Calculated properties

DFT (r2SCAN) gives an In atom (with a share of the trapped electrons; neighbours O at 2.13, 2.19, 2.20 and 2.31 Å; nearest metal Zn at 2.52 Å; 3.7 Å from the defect) at an O vacancy holding one H (charge -1; as H on metal; the missing O was bonded to 1 In, 2 Ga and 1 Zn; nearest metals Ga at 1.8 Å, In at 2.5 Å, Ga at 2.5 Å, Zn at 2.7 Å and Zn at 2.9 Å) in low-density a-InGaZnO4 (ρ = 5.53 g/cm³) (remark: a learned potential made the glass; it may ionize in a larger cell; metals trap two of the electrons, and in HSE06 such forms are almost never as stable as charge +1; includes a lasting rearrangement of the glass) a gain of s electrons in the atom's sphere (relative to the same atom without the defect) of 0.20.
DFT (r2SCAN) predicts that an In atom (with a share of the trapped electrons; neighbours O at 2.12, 2.20, 2.26, 2.28 and 2.32 Å; nearest metal Ga at 2.93 Å; 3.22 Å from the defect) at interstitial H (charge -1; as a hydroxyl; nearest metals Zn at 2.3 Å, In at 2.5 Å, In at 2.8 Å, Zn at 2.8 Å and Ga at 3.1 Å) in amorphous In-Ga-Zn-O (In:Ga:Zn = 1:1:2) (remark: a learned potential made the glass; it may ionize in a larger cell; metals trap two of the electrons, and in HSE06 such forms are almost never as stable as charge +1; includes a lasting rearrangement of the glass) has a gain of s electrons in the atom's sphere (relative to the same atom without the defect) of 0.08.
DFT (r2SCAN) predicts that an In atom (with a share of the trapped electrons; neighbours O at 2.12, 2.16, 2.21 and 2.24 Å; nearest metal Ga at 2.77 Å; 2.04 Å from the defect) at an O vacancy (charge 0; the missing O was bonded to 2 In, 1 Ga and 1 Zn; nearest metals Ga at 1.3 Å, In at 2.0 Å, In at 2.4 Å, Zn at 2.5 Å and In at 3.5 Å) in amorphous In-Ga-Zn-O (In:Ga:Zn = 4:1:1) (remark: a learned potential made the glass) has a gain of s electrons in the atom's sphere (relative to the same atom without the defect) of 0.09.
DFT (r2SCAN) gives an In atom (with a share of the trapped electrons; neighbours O at 2.16, 2.22 and 2.26 Å; H at 2.28 Å; nearest metal In at 2.80 Å; 1.71 Å from the defect) at an O vacancy holding one H (charge -1; as H on metal; the missing O was bonded to 2 In and 1 Zn; nearest metals In at 1.7 Å, In at 2.1 Å, Zn at 2.1 Å, In at 3.4 Å and In at 3.5 Å) in amorphous In-Ga-Zn-O (In:Ga:Zn = 4:2:3) (remark: a learned potential made the glass; metals trap two of the electrons, and in HSE06 such forms are almost never as stable as charge +1) a gain of s electrons in the atom's sphere (relative to the same atom without the defect) of 0.17.
DFT (r2SCAN) gives a Ga atom (with a share of the trapped electrons; neighbours O at 1.90, 1.94, 2.07 and 2.34 Å; nearest metal Ga at 2.46 Å; 1.66 Å from the defect) at an O vacancy (charge 0; the missing O was bonded to 3 Ga; nearest metals Ga at 1.1 Å, Ga at 1.7 Å, Ga at 2.6 Å, Ga at 3.1 Å and Ga at 3.5 Å) in Ga2O3 (amorphous) (remark: a learned potential made the glass) a gain of s electrons in the atom's sphere (relative to the same atom without the defect) of 0.12.
DFT (r2SCAN) gives a Ga atom (with a share of the trapped electrons; neighbours O at 1.88, 1.90 and 1.96 Å; nearest metal Ga at 2.43 Å; 3.1 Å from the defect) at interstitial H (charge -1; as a hydroxyl; nearest metals Ga at 2.4 Å, In at 2.6 Å, Ga at 2.9 Å, Ga at 3.0 Å and Ga at 3.1 Å) in amorphous In-Ga oxide (In:Ga = 1:1) (remark: a learned potential made the glass; metals trap two of the electrons, and in HSE06 such forms are almost never as stable as charge +1; includes a lasting rearrangement of the glass) a gain of s electrons in the atom's sphere (relative to the same atom without the defect) of 0.13.
DFT (r2SCAN) gives a Zn atom (with a share of the trapped electrons; neighbours O at 1.95, 1.98 and 1.98 Å; nearest metal Zn at 2.59 Å; 2.32 Å from the defect) at interstitial H (charge -1; as a hydroxyl; nearest metals Zn at 2.3 Å, Zn at 2.4 Å, Ga at 2.6 Å, Ga at 2.6 Å and Ga at 2.9 Å) in Ga-Zn-O in the amorphous phase (Ga:Zn at. ratio 1:2) (remark: a learned potential made the glass; metals trap two of the electrons, and in HSE06 such forms are almost never as stable as charge +1) a gain of s electrons in the atom's sphere (relative to the same atom without the defect) of 0.07.
DFT (r2SCAN) predicts that a Zn atom (with a share of the trapped electrons; neighbours O at 1.93, 2.08 and 2.14 Å; nearest metal Ga at 2.41 Å; 3.67 Å from the defect) at interstitial H (charge -1; as a hydroxyl; nearest metals Ga at 2.4 Å, Zn at 2.4 Å, Ga at 2.7 Å, Ga at 2.8 Å and Ga at 2.8 Å) in Ga-Zn-O in the amorphous phase (Ga:Zn at. ratio 1:1) (remark: a learned potential made the glass; metals trap two of the electrons, and in HSE06 such forms are almost never as stable as charge +1; includes a lasting rearrangement of the glass) has a gain of s electrons in the atom's sphere (relative to the same atom without the defect) of 0.09.
DFT (r2SCAN) predicts that a Ga atom (with a share of the trapped electrons; neighbours O at 1.86, 1.89 and 1.90 Å; nearest metal Ga at 2.51 Å; 1.6 Å from the defect) at an O vacancy (charge 0; the missing O was bonded to 1 In and 2 Ga; nearest metals Ga at 1.5 Å, Ga at 1.6 Å, In at 2.7 Å, Zn at 3.3 Å and In at 3.5 Å) in amorphous In-Ga-Zn-O (In:Ga:Zn = 1:3:2) (remark: a learned potential made the glass) has a gain of s electrons in the atom's sphere (relative to the same atom without the defect) of 0.08.
DFT (r2SCAN) predicts that a Ga atom (with a share of the trapped electrons; neighbours O at 1.85, 1.94 and 2.01 Å; nearest metal Ga at 2.64 Å; 1.59 Å from the defect) at an O vacancy (charge 0; the missing O was bonded to 1 In and 2 Ga; nearest metals Ga at 1.6 Å, Ga at 1.6 Å, In at 2.1 Å, Zn at 3.2 Å and In at 3.2 Å) in amorphous In-Ga-Zn-O (In:Ga:Zn = 2:1:1) (remark: a learned potential made the glass) has a gain of s electrons in the atom's sphere (relative to the same atom without the defect) of 0.07.
DFT (r2SCAN) gives an In atom (with a share of the trapped electrons; neighbours O at 2.12, 2.13, 2.16 and 2.26 Å; nearest metal Zn at 3.07 Å; 1.88 Å from the defect) at an O vacancy (charge 0; the missing O was bonded to 3 In; nearest metals In at 1.8 Å, In at 1.9 Å, In at 2.5 Å, In at 3.2 Å and Zn at 3.5 Å) in amorphous In-Ga-Zn-O (In:Ga:Zn = 2:1:2) (remark: a learned potential made the glass) a gain of s electrons in the atom's sphere (relative to the same atom without the defect) of 0.06.
DFT (r2SCAN) predicts that a Ga atom (with a share of the trapped electrons; neighbours O at 1.84, 1.92 and 1.94 Å; nearest metal Ga at 2.47 Å; 1.61 Å from the defect) at an O vacancy (charge 0; the missing O was bonded to 3 Ga; nearest metals Ga at 1.6 Å, Ga at 1.6 Å, Ga at 2.4 Å, Ga at 3.2 Å and Zn at 3.4 Å) in amorphous In-Ga-Zn-O (In:Ga:Zn = 1:2:1) (remark: a learned potential made the glass) has a gain of s electrons in the atom's sphere (relative to the same atom without the defect) of 0.09.
DFT (r2SCAN) predicts that an In atom (with a share of the trapped electrons; neighbours O at 2.11, 2.24, 2.27 and 2.31 Å; nearest metal In at 2.85 Å; 1.9 Å from the defect) at an O vacancy (charge 0; the missing O was bonded to 4 In; nearest metals In at 1.9 Å, In at 2.0 Å, In at 2.6 Å, In at 2.6 Å and In at 3.6 Å) in amorphous In-Ga-Zn-O (In:Ga:Zn = 3:1:1) (remark: a learned potential made the glass) has a gain of s electrons in the atom's sphere (relative to the same atom without the defect) of 0.13.
DFT (r2SCAN) gives an In atom (with a share of the trapped electrons; neighbours O at 2.14, 2.16, 2.17 and 2.28 Å; nearest metal In at 2.95 Å; 1.53 Å from the defect) at an O vacancy holding one H (charge -1; as H on metal; the missing O was bonded to 2 In, 1 Ga and 1 Zn; nearest metals In at 1.5 Å, In at 1.8 Å, In at 2.6 Å, In at 2.8 Å and Ga at 3.4 Å) in amorphous In-Ga-Zn oxide (In:Ga:Zn = 2:3:1) (remark: a learned potential made the glass; metals trap two of the electrons, and in HSE06 such forms are almost never as stable as charge +1) a gain of s electrons in the atom's sphere (relative to the same atom without the defect) of 0.09.
DFT (r2SCAN) predicts that a Zn atom (with a share of the trapped electrons; neighbours O at 1.93, 1.95 and 2.08 Å; nearest metal Zn at 2.44 Å; 1.69 Å from the defect) at an O vacancy holding one H (charge -1; as H on metal; the missing O was bonded to 4 Zn; nearest metals Zn at 1.3 Å, Zn at 1.7 Å, Zn at 1.7 Å, Zn at 2.8 Å and In at 3.3 Å) in In-Zn-O in the amorphous phase (In:Zn at. ratio 1:3) (remark: a learned potential made the glass; it may ionize in a larger cell; metals trap two of the electrons, and in HSE06 such forms are almost never as stable as charge +1; includes a lasting rearrangement of the glass) has a gain of s electrons in the atom's sphere (relative to the same atom without the defect) of 0.08.
DFT (r2SCAN) predicts that a Ga atom (with a share of the trapped electrons; neighbours O at 1.85, 1.98, 2.03 and 2.05 Å; nearest metal Ga at 2.55 Å; 2.21 Å from the defect) at an O vacancy holding one H (charge -1; as H on metal; the missing O was bonded to 3 Ga; nearest metals Ga at 2.1 Å, Ga at 2.2 Å, Ga at 2.3 Å, Ga at 3.1 Å and Ga at 3.7 Å) in In-Ga-O in the amorphous phase (In:Ga at. ratio 1:5) (remark: a learned potential made the glass; metals trap two of the electrons, and in HSE06 such forms are almost never as stable as charge +1; includes a lasting rearrangement of the glass) has a gain of s electrons in the atom's sphere (relative to the same atom without the defect) of 0.08.
DFT (r2SCAN) predicts that a Ga atom (with a share of the trapped electrons; neighbours O at 1.87, 1.91 and 1.92 Å; nearest metal In at 2.67 Å; 1.65 Å from the defect) at an O vacancy (charge 0; the missing O was bonded to 1 In and 1 Ga; nearest metals Ga at 1.6 Å, In at 1.7 Å, Ga at 2.8 Å, Zn at 3.0 Å and Ga at 3.7 Å) in amorphous In-Ga-Zn oxide (In:Ga:Zn = 1:4:1) (remark: a learned potential made the glass) has a gain of s electrons in the atom's sphere (relative to the same atom without the defect) of 0.09.
DFT (r2SCAN) gives an In atom (with a share of the trapped electrons; neighbours O at 2.11, 2.20, 2.21 and 2.22 Å; nearest metal In at 3.11 Å; 1.69 Å from the defect) at an O vacancy (charge 0; the missing O was bonded to 3 In; nearest metals In at 1.7 Å, In at 2.0 Å, In at 2.6 Å, In at 3.8 Å and In at 3.8 Å) in In2O3 (amorphous) (remark: a learned potential made the glass; it may ionize in a larger cell) a gain of s electrons in the atom's sphere (relative to the same atom without the defect) of 0.10.
DFT (r2SCAN) predicts that a Ga atom (with a share of the trapped electrons; neighbours O at 1.91, 1.92 and 1.94 Å; nearest metal Ga at 2.40 Å; 2.02 Å from the defect) at an O vacancy holding one H (charge -1; as H on metal; the missing O was bonded to 2 Ga and 1 Zn; nearest metals Ga at 1.3 Å, Ga at 2.0 Å, Zn at 2.1 Å, Ga at 3.1 Å and Ga at 3.3 Å) in amorphous Ga-Zn oxide (Ga:Zn = 2:1) (remark: a learned potential made the glass; metals trap two of the electrons, and in HSE06 such forms are almost never as stable as charge +1) has a gain of s electrons in the atom's sphere (relative to the same atom without the defect) of 0.11.
DFT (r2SCAN) predicts that an In atom (with a share of the trapped electrons; neighbours O at 2.05, 2.25 and 2.35 Å; H at 2.23 Å; nearest metal In at 2.91 Å; 1.71 Å from the defect) at an O vacancy holding one H (charge -1; as H on metal; the missing O was bonded to 3 In and 1 Ga; nearest metals In at 1.7 Å, Ga at 2.2 Å, In at 2.2 Å, Ga at 2.5 Å and Ga at 3.5 Å) in In-Ga-O in the amorphous phase (In:Ga at. ratio 2:1) (remark: a learned potential made the glass; metals trap two of the electrons, and in HSE06 such forms are almost never as stable as charge +1) has a gain of s electrons in the atom's sphere (relative to the same atom without the defect) of 0.19.
DFT (r2SCAN) predicts that a Zn atom (with a share of the trapped electrons; neighbours O at 1.92 and 1.99 Å; nearest metal In at 2.63 Å; 1.77 Å from the defect) at an O vacancy holding one H (charge -1; as H on metal; the missing O was bonded to 1 In and 3 Zn; nearest metals Zn at 1.6 Å, Zn at 1.8 Å, In at 2.0 Å, Zn at 2.1 Å and Zn at 3.5 Å) in amorphous In-Ga-Zn-O (In:Ga:Zn = 1:1:4) (remark: a learned potential made the glass; it may ionize in a larger cell; metals trap two of the electrons, and in HSE06 such forms are almost never as stable as charge +1) has a gain of s electrons in the atom's sphere (relative to the same atom without the defect) of 0.14.
DFT (r2SCAN) predicts that an In atom (with a share of the trapped electrons; neighbours O at 2.09, 2.16, 2.29 and 2.58 Å; nearest metal In at 2.76 Å; 2.74 Å from the defect) at an O vacancy holding one H (charge -1; as H on metal; the missing O was bonded to 1 In and 2 Zn; nearest metals Zn at 1.9 Å, Zn at 2.2 Å, In at 2.4 Å, In at 2.8 Å and Zn at 3.1 Å) in amorphous In-Ga-Zn oxide (In:Ga:Zn = 2:1:3) (remark: a learned potential made the glass; it may ionize in a larger cell; metals trap two of the electrons, and in HSE06 such forms are almost never as stable as charge +1) has a gain of s electrons in the atom's sphere (relative to the same atom without the defect) of 0.19.
DFT (r2SCAN) gives a Zn atom (with a share of the trapped electrons; neighbours O at 1.94, 2.00 and 2.16 Å; nearest metal Zn at 2.54 Å; 3.7 Å from the defect) at interstitial H (charge -1; as a hydroxyl; nearest metals Zn at 2.4 Å, Zn at 2.4 Å, Zn at 2.6 Å, Zn at 2.6 Å and Zn at 3.3 Å) in Ga-Zn-O in the amorphous phase (Ga:Zn at. ratio 1:5) (remark: a learned potential made the glass; it may ionize in a larger cell; metals trap two of the electrons, and in HSE06 such forms are almost never as stable as charge +1; includes a lasting rearrangement of the glass) a gain of s electrons in the atom's sphere (relative to the same atom without the defect) of 0.05.
DFT (r2SCAN) predicts that an In atom (with a share of the trapped electrons; neighbours O at 2.15, 2.18, 2.27, 2.31 and 2.39 Å; nearest metal In at 2.83 Å; 2.74 Å from the defect) at interstitial H (charge -1; as a hydroxyl; nearest metals Ga at 2.4 Å, In at 2.6 Å, In at 2.7 Å, In at 3.2 Å and In at 3.2 Å) in amorphous In-Ga-Zn-O (In:Ga:Zn = 2:2:1) (remark: a learned potential made the glass; metals trap two of the electrons, and in HSE06 such forms are almost never as stable as charge +1; includes a lasting rearrangement of the glass) has a gain of s electrons in the atom's sphere (relative to the same atom without the defect) of 0.07.